Formula, System, Method, Remark, Result
amorphous In-Ga-Zn oxide (In:Ga:Zn = 1:4:1), "O atom (bonded to 2 In and 1 Ga; to 2 In, 1 Ga and 1 Zn without the defect; 2.20 Å from the defect) at interstitial H (charge -1; as a hydroxyl; nearest metals Zn at 2.3 Å, Ga at 2.3 Å, In at 2.5 Å, Ga at 2.8 Å and Ga at 3.0 Å)", r2SCAN, "such values missed their lab check; a learned potential made the glass; metals trap two of the electrons, and in HSE06 such forms are almost never as stable as charge +1", quadrupole coupling C_Q of ¹⁷O 4.81 MHz; field-gradient asymmetry η 0.10
aqueous cleavage of the Si-H bond of SiH(CH3)2-H (a cluster model of hydrogen-rich SiC or SiCO) by F⁻, "with 3 extra explicit water molecules and 1 M etchant, via an associative route", PBE0-D3(BJ)/SMD//B3LYP-D4, "this method missed its lab check; in ωB97M-V/SMD it lies below a neighboring minimum, so is no barrier from that side", "Gibbs energy of the second transition state relative to the separated reactants (Si-H breaks, 25 °C) 90.4 kJ/mol"
"fluorine-doped TiO2 in the anatase (I41/amd) structure (F on 3.12% of O sites, 1.8×10²¹ F atoms per cm³)", "periodically doped with neutral impurities, r2SCAN cell parameters from before doping", r2SCAN, not checked against measurements, change from spin-orbit coupling in the Fermi level's depth in the band (undoped host with as many electrons in rigid bands) 0.000 eV
polar o-phase (Pca21) Hf0.5Zr0.5O2 (011) film with 8 layers of metal ions and vacuum on both sides, "polar axis c, Hf and Zr in alternating planes, +1.5% biaxial strain, 1 × (OH⁻ on the positive face and H⁺ on the negative face) per 39 Å² cell", LDA on r2SCAN+rVV10 geometries, not checked against measurements; the bare film is only metastable, "energy change from the bare film (per pair of charges put on the faces, taking up H2O, negative if favorable) -3.426 eV"
N diffusing inward at the Al-terminated γ-TiAl(110) surface, "indices of the four-atom cell, 1.5 N atoms/nm², from its most stable site on the surface to that up to 2.15 Å deep", rev-vdW-DF2 + harmonic transition-state theory, not checked against measurements, log10 of the rate constant in s⁻¹ (200 °C) -3.8; log10 of the rate constant in s⁻¹ (300 °C) -0.9; log10 of the rate constant in s⁻¹ (400 °C) 1.2
Si32C16O48H32 model of organosilicate glass (SiCOH) in which one bridge in four is CH2, "reaction Si-C + H2S → Si-SH + H-C of one molecule with one Si-C bond, one typical bond, r = 1.85 Å, θ(Si–C–X) = 110°/110°/111°, nearest neighbors of attacked Si: 2 O and 2 C, of leaving C: 2 H and 2 Si", transition-state theory on r2SCAN+rVV10, not checked against measurements; the glass is a bond-switching model; no tunnelling or back reaction, "log10 of the prefactor in s⁻¹ (including the zero-point term, 25 °C) 12.1; log10 of the rate constant in s⁻¹ (once the molecule is beside the bond, 400 °C) -9.1; log10 of the rate per bond in s⁻¹ (in equilibrium with the gas at 1 bar, 400 °C) -11.8; log10 of the prefactor in s⁻¹ (including the zero-point term, 400 °C) 11.7; log10 of the rate constant in s⁻¹ (once the molecule is beside the bond, 900 °C) -0.4; log10 of the rate per bond in s⁻¹ (in equilibrium with the gas at 1 bar, 900 °C) -4.5"
amorphous In-Ga-Zn oxide (In:Ga:Zn = 2:1:3), "Zn atom (bonded to 4 O; 3.85 Å from the defect) at an O vacancy holding two H (charge 0; as two H on metals; the missing O was bonded to 4 In; nearest metals In at 2.2 Å, In at 2.3 Å, In at 2.4 Å, In at 2.8 Å and Zn at 3.0 Å)", r2SCAN, not checked against measurements; a learned potential made the glass; with the core hole its sign may differ, initial-state Zn 1s binding-energy shift (relative to its element's mean in the defect-free film) -0.51 eV; initial-state Zn 1s binding-energy shift (relative to the same atom without the defect) 0.07 eV
"loss of one N atom from adsorbed N2O to the Ir(111) surface, leaving NO* and N*, at a PF3 precoverage of 2.9 per nm²", surface cell area 1.03 nm², rev-vdW-DF2, "this method missed its lab check on clean surfaces' barriers; the barrier may be too high, as the path starts above the reactants' lowest state; the saddle has no imaginary mode on a rigid slab; an earlier saddle may be higher", "activation barrier from the adsorbed reactant 0.47 eV; reverse activation barrier from the separately adsorbed products 1.66 eV; energy of the transition state relative to the gas-phase reactant -0.17 eV; energy of the transition state less that on the clean surface, both relative to the gas 0.08 eV"